First-principles data

One Cl2 molecule in a-TiSi2O6 (at one cell's bottleneck, in a ring of 1 Ti, 5 Si and 6 O atoms, centred 1.86 Å from the nearest atom of the undisturbed glass, closest contact Cl to O 2.69 Å, at the transition state) was studied in r2SCAN+rVV10 (remark: a learned potential made the glass; for the intact gas, which may also react with the glass), where its maximum guest harmonic frequency in the frozen-host approximation equals 520 1/cm, its harmonic wavenumber ν̃ of the 2nd highest guest mode in a rigid glass matrix equals 260 1/cm, its 3rd highest harmonic frequency from the guest-only partial Hessian equals 240 1/cm, its ω_harm of the guest (4th highest mode, fixed host) equals 220 1/cm and its ω_harm of the guest (5th highest mode, fixed host) equals 90 1/cm. Within r2SCAN+rVV10, one He atom in a-GeO2 (guest stationary in the most stable position of one cell, its centre 2.9 Å from the nearest atom of the empty glass, nearest guest–host pair He–O at 2.93 Å) (remark: a learned potential made the glass) is found to have a maximum guest harmonic frequency in the frozen-host approximation of 160 1/cm and a harmonic wavenumber ν̃ of the 2nd highest guest mode in a rigid glass matrix of 80 1/cm. Within r2SCAN+rVV10, one Ne atom in a-Sc2O3 (guest stationary in the most stable position of one cell, its centre 2.08 Å from the nearest atom of the empty glass, nearest guest–host pair Ne–O at 2.56 Å) (remark: a learned potential made the glass; bonds of the glass change) is found to have a maximum guest harmonic frequency in the frozen-host approximation of 210 1/cm, a harmonic wavenumber ν̃ of the 2nd highest guest mode in a rigid glass matrix of 140 1/cm and a 3rd highest harmonic frequency from the guest-only partial Hessian of 120 1/cm. One He atom in a-Y2Si2O7 (at one cell's bottleneck, in a ring of 3 Y, 3 Si and 6 O atoms, centred 1.92 Å from the nearest atom of the undisturbed glass, closest contact He to O 2.19 Å, at the transition state) was studied in r2SCAN+rVV10 (remark: a learned potential made the glass), where its maximum guest harmonic frequency in the frozen-host approximation equals 660 1/cm and its harmonic wavenumber ν̃ of the 2nd highest guest mode in a rigid glass matrix equals 420 1/cm. One Ar atom in a-As2Se3 (TS geometry at one supercell's bottleneck, centred 2.2 Å from the nearest atom of the empty host, with a closest Ar–As contact of 2.95 Å) was studied in r2SCAN+rVV10 (remark: a learned potential made the glass; the top is approximate, as no saddle converged), where its maximum guest harmonic frequency in the frozen-host approximation equals 190 1/cm and its harmonic wavenumber ν̃ of the 2nd highest guest mode in a rigid glass matrix equals 90 1/cm. Within r2SCAN+rVV10, one N2 molecule in silicon-rich hydrogenated amorphous silicon nitride (SiN:H) with 13% H (modelled as Si52N56H16) (at one cell's lowest site, centred 2.09 Å from the nearest atom of the undisturbed glass, closest contact N to H 2.23 Å, at rest) (remark: the glass is a bond-switching model; for the intact gas, which may also react with the glass) is found to have a maximum guest harmonic frequency in the frozen-host approximation of 2460 1/cm, a harmonic wavenumber ν̃ of the 2nd highest guest mode in a rigid glass matrix of 210 1/cm, a 3rd highest harmonic frequency from the guest-only partial Hessian of 200 1/cm, an ω_harm of the guest (4th highest mode, fixed host) of 180 1/cm, an ω_harm of the guest (5th highest mode, fixed host) of 130 1/cm and an ω_harm of the guest (6th highest mode, fixed host) of 70 1/cm.